DFT results

Na (P63/mmc), (0001) surface, 9.3 Å film by DFT (PBEsol) -> average DOS within approximately ±0.2 eV of the Fermi level 0.493 states/eV per atom
Ta2Ga3Ag3 (P-4m2) by DFT (PBE) -> mean atomic volume 17.1 Å³ per atom
Fe2CoNi (Pmmm) by DFT (PBEsol) -> VRH Poisson's ratio 0.322, aggregate compressional wave velocity VP 5.721 km/s, vt (polycrystal) 2.932 km/s, θD^el 442.9 K
HfCoNiSi₂ (I4̄m2), V_Ni[0] defect, 25 atoms/cell by DFT (PBEsol) -> average DOS within approximately ±0.4 eV of the Fermi level 0.596 states/eV per atom, maximum spin magnetic moment on a single atom 0.000 μ_B